{"compound": "MgHfCoNi", "space_group": "F-43m, no. 216", "method": "r²SCAN", "Hf–Co nearest-neighbor distance [Å]": 2.67, "Mg–Co nearest-neighbor distance [Å]": 2.67, "Mg–Ni nearest-neighbor distance [Å]": 2.67}